DFT results

With r2SCAN, we obtain for intermetallic Y6MgIn5 (Cmmm, no. 65) a spectral reflectance R(λ) at 450 nm of 60 %, a spectral reflectance R(λ) at 550 nm of 58 %, a spectral reflectance R(λ) at 633 nm of 60 % and a spectral reflectance R(λ) at 650 nm of 60 %.
With r2SCAN, we obtain for NiCo2Te4 (C2/m) a d ln μ/d ln V of the magnetic moment μ of 10.1 and a bulk modulus of elasticity of 70.5 GPa.
With r2SCAN, we obtain for TlGe3TaO9 (P-6c2) a ⟨V_Bader⟩(Tl) of 32.0 Å^3, a ⟨V_Bader⟩(Ge) of 7.9 Å^3, a ⟨V_Bader⟩(Ta) of 8.9 Å^3 and a ⟨V_Bader⟩(O) of 16.4 Å^3.
Calculations on intermetallic Fe2RhPt8 (C2/m, no. 12) with r2SCAN yield a density of states at the Fermi energy including spin-orbit interaction of 0.86 per eV per atom and a binding energy per atom relative to free atoms (SOC included) of 5.24 eV per atom.
With r2SCAN, we obtain for Ti4Ru (R-3m) a spectral reflectance R(λ) at 450 nm of 56 %, a spectral reflectance R(λ) at 550 nm of 56 %, a spectral reflectance R(λ) at 633 nm of 56 % and a spectral reflectance R(λ) at 650 nm of 56 %.
Calculations on Sr2Rh3IrSn4 (P-4m2) with r2SCAN yield a Sr 4d contribution to N(E_F) in states per eV per Sr atom of 0.38, a Rh 4d contribution to N(E_F) in states per eV per Rh atom of 0.51, an Ir 5d contribution to N(E_F) in states per eV per Ir atom of 0.34, a Sn 5s contribution to N(E_F) in states per eV per Sn atom of 0.043 and a Sn 5p contribution to N(E_F) in states per eV per Sn atom of 0.42.
With r²SCAN+rVV10, we obtain for barium triselenide (P2_12_12, no. 18) an elastic constant C11 of 55.7 GPa, an elastic constant C12 of 15.6 GPa, an elastic constant C13 of 12.5 GPa, an elastic constant C22 of 59.4 GPa, an elastic constant C23 of 20.9 GPa and an elastic constant C33 of 71.1 GPa.
Calculations on intermetallic La3Ni3Ir (Cmcm, no. 63) with r2SCAN yield a ratio of absorption cross-section to particle volume for a small sphere suspended in water at wavelengths of 400 to 700 nm of 13 μm²/μm³ and a ratio of absorption cross-section to particle volume for a small sphere suspended in water at wavelengths of 700 to 1350 nm of 4.4 μm²/μm³.
Calculations on TlSe-type InKS2 (I4/mcm, no. 140) with r2SCAN yield a Pugh ratio (K/G) of 1.66, a longitudinal sound velocity of 3.75 km s⁻¹, a S-wave velocity V_S of 2.17 km s⁻¹, an average sound velocity of 2.41 km s⁻¹, a Debye temperature (Θ_D) of 243 K and a minimum lattice contribution to the thermal conductivity of 0.52 W m⁻¹ K⁻¹.
With r2SCAN, we obtain for Sr2PtSn2 (C2/m) a Sr 4d contribution to N(E_F) in states per eV per Sr atom of 0.35, a Pt 5d contribution to N(E_F) in states per eV per Pt atom of 0.30, a Sn 5s contribution to N(E_F) in states per eV per Sn atom of 0.029 and a Sn 5p contribution to N(E_F) in states per eV per Sn atom of 0.50.
Calculations on intermetallic LaZn2Sn2 (I4/mmm, no. 139) with r2SCAN yield a ΔH_f of -0.4 eV per atom.
Calculations on the lithium calcium plutonium sulfide Li2CaPuS4 (I-4m2, no. 119) with r2SCAN yield an electron effective mass in the ab plane of 21 m_0 and an electron m* (∥ c) of 13 m_0.
With r2SCAN, we obtain for Fr3(B12H12)Cl (R-3m) a density-of-states mass of conduction electrons of 0.41 m_0, an effective density of states in the conduction band at room temperature of 6.6e+18 cm⁻³, an energy offset of the second conduction band from the first of 0.71 eV, a hole effective mass m_h* of 2.7 m_0, an effective hole mass for density of states calculations of 16 m_0 and an effective density of states in the valence band at room temperature of 1.6e+21 cm⁻³.
Calculations on the nickel palladium tantalum telluride NiPdTaTe3 (P2_1/m, no. 11) with r²SCAN+rVV10 yield an average Bader charge of Ni of -0.26 e, an average Bader charge of Pd of -0.33 e, an average Bader charge of Ta of 1.41 e and an average Bader charge of Te of -0.27 e.
Calculations on C22H13BrO3 (P-1, no. 2) with r²SCAN+rVV10 yield an E_above_hull of 238 meV atom⁻¹, an E_coh of 5.47 eV per atom and a ρ of 1.68 g/cm3.
With r²SCAN+rVV10, we obtain for C13H10BrNO2 (P-1, no. 2) an electron m* at 19° relative to the a–b plane normal of 2.8 m_0, an electron effective mass along a direction 14° from [100] of 8.8 m_0 and an electron effective mass m* along a direction tilted 16° from the reciprocal axis b* of 15 m_0.
With r2SCAN, we obtain for Y3Pt2Ge4 (C2/m) a shortest Pt–Ge distance of 2.41 Å, a shortest Y–Pt distance of 3.09 Å and a shortest Y–Ge distance of 3.10 Å.
With r2SCAN, we obtain for KPrF4 (Pnma) a Pugh ratio (K/G) of 2.11, a longitudinal sound velocity of 4.74 km s⁻¹, a S-wave velocity V_S of 2.55 km s⁻¹, an average sound velocity of 2.85 km s⁻¹, a Debye temperature (Θ_D) of 341 K and a minimum lattice contribution to the thermal conductivity of 0.89 W m⁻¹ K⁻¹.
With r2SCAN, we obtain for intermetallic Ca6Pd2Ga (Immm, no. 71) a closest Pd–Pd contact distance of 2.83 Å, a shortest Ca–Pd distance of 2.90 Å, a shortest Pd–Ga distance of 2.95 Å and a shortest Ca–Ga distance of 3.25 Å.
With r2SCAN, we obtain for intermetallic TiMoIr6 (P-6m2, no. 187) a ⟨V_Bader⟩(Ti) of 8.3 Å^3, a ⟨V_Bader⟩(Mo) of 11.5 Å^3 and a ⟨V_Bader⟩(Ir) of 15.8 Å^3.
Calculations on the gold gallium antimonide Au5Ga2Sb2 (P-1, no. 2) with r2SCAN yield a ΔH_f of -0.1 eV per atom.
Calculations on the mercury hafnium selenide HgHfSe2 (R-3m, no. 166) with r²SCAN+rVV10 shifted to the HSE06 gap yield a calculated energy difference ΔE (absorption onset minus band gap) of 0.02 eV, an absorption threshold for vertical transitions at α = 10 μm⁻¹ of 1.90 eV, an α_dir(589 nm) of 18 per μm and a photovoltaic efficiency limit of a 0.5 μm film from direct optical transitions of 25.0 %.
With HSE06, we obtain for Ba2Te2S5 (P-1) a calculated band-gap energy of 1.1 eV.
With r²SCAN+U, we obtain for the potassium iron chromium fluoride KFeCrF6 (C2/c, no. 15) an electron m* (∥ a) of 18 m_0 and an electron effective mass along [010] of 28 m_0.